DFT results

m-HfO₂ (011) slab in vacuum (P21/c, 8 cation layers), with 1 × (3 O → 2 N) substitution on each surface per 37 Å² cell by one-shot HSE06 on r²SCAN+rVV10 orbitals and geometries (remark: this method missed its lab check; the k-mesh can miss a band edge) => average bulk-referenced IP of the two surfaces 6.69 eV
a free-standing (10-10) film of 3 cation layers cut from wurtzite (P63mc) GaN, bare by r²SCAN+rVV10 (remark: not checked against measurements; the k-mesh can miss a band edge) => ionisation energy I (mean of top and bottom faces) 5.89 eV, EA (average of both surfaces) 3.98 eV, calculated band gap E_g (counting any surface states) 1.92 eV
substrate-free Hf₀.₅Zr₀.₅O₂ film with a thickness of 8 cation layers, cut parallel to the (011) plane of the polar Pca21 crystal, c-axis polarization, plane-by-plane Hf/Zr alternation, top and bottom each with 2 × (2 F in place of one O) per 37 Å² cell by one-shot HSE06 on r²SCAN+rVV10 orbitals and geometries (remark: not checked against measurements; the k-mesh can miss a band edge) => ionization potential of the positively poled surface 8.97 eV, ionisation energy at the polarisation's negative face 10.63 eV, E_vac − E_CBM at the positive polar face 4.32 eV, depth of the conduction band minimum below the vacuum level of the negative polar face 5.98 eV, calculated band gap E_g (counting any surface states) 4.65 eV
substrate-free ZrO₂ film with a thickness of 3 cation layers, cut parallel to the (111) plane of the polar Pca21 crystal, polar c axis, 1 O²⁻ moved from the negative face to the positive face per 1×2 surface supercell of 92 Å² by one-shot HSE06 on r²SCAN+rVV10 orbitals and geometries (remark: not checked against measurements; the k-mesh can miss a band edge) => ionization potential of the positively poled surface 7.69 eV, ionisation energy at the polarisation's negative face 7.58 eV, E_vac − E_CBM at the positive polar face 2.36 eV, depth of the conduction band minimum below the vacuum level of the negative polar face 2.24 eV, calculated band gap E_g (counting any surface states) 5.33 eV
4-cation-layer brookite TiO₂(010) slab in vacuum, clean slab, indexed to a 9.2 × 5.4 × 5.1 Å bulk cell by r²SCAN+rVV10 (remark: not checked against measurements; the k-mesh can miss a band edge) => ionisation energy I (mean of top and bottom faces) 7.71 eV, EA (average of both surfaces) 4.36 eV, calculated band gap E_g (counting any surface states) 3.35 eV
free-standing (100) film of 3 cation layers cut from body-centred tetragonal (P42/mnm) AlN, clean slab, indexed to a 5.3 × 5.3 × 3.1 Å bulk cell by r²SCAN+rVV10 (remark: not checked against measurements; the k-mesh can miss a band edge) => ionisation energy I (mean of top and bottom faces) 5.77 eV, EA (average of both surfaces) 2.13 eV, calculated band gap E_g (counting any surface states) 3.63 eV
free-standing (10-11) film of 4 cation layers cut from hexagonal (P-3m1) La2O3, clean slab, indexed to a 3.9 × 3.9 × 6.1 Å bulk cell by r²SCAN+rVV10 (remark: the same calculation in HSE06 missed its lab check; the k-mesh can miss a band edge) => average bulk-referenced IP of the two surfaces 2.18 eV
a free-standing (100) film of 6 cation layers cut from polar orthorhombic (Pca21) HfO2, polar axis c, 1×2 cell, bare, doped with 2 Gd for Hf and 1 O vacancy per 51 Å² cell, dopants in the outermost cation layer by r²SCAN+rVV10 (remark: not checked against measurements; the doped film is only metastable; the k-mesh can miss a band edge; 4f levels left out) => ionisation potential of the dopant-side surface 6.68 eV, ionisation energy of the far face 7.67 eV, electron affinity of the surface near the dopants 2.61 eV, electron affinity of the far surface 3.60 eV, calculated band gap E_g (counting any surface states) 4.07 eV
free-standing rs-MgO(100) (bulk space group Fm-3m, thickness of 8 cation layers), under -2% biaxial strain, clean surfaces by r²SCAN+rVV10 (remark: not checked against measurements; the k-mesh can miss a band edge) => ionisation energy I (mean of top and bottom faces) 5.46 eV, EA (average of both surfaces) 1.11 eV, calculated band gap E_g (counting any surface states) 4.35 eV
m-ZrO₂ (1̄11) slab in vacuum (P21/c, 6 cation layers), no surface passivation, Sr incorporated on Zr sites of the uppermost cation layer, 1 per 44 Å² cell along with 1 oxygen vacancy by one-shot HSE06 on r²SCAN+rVV10 orbitals and geometries (remark: not checked against measurements; the k-mesh can miss a band edge) => ionisation potential of the dopant-side surface 6.35 eV, ionisation energy of the far face 7.60 eV, electron affinity of the surface near the dopants 1.26 eV, electron affinity of the far surface 2.51 eV, calculated band gap E_g (counting any surface states) 5.09 eV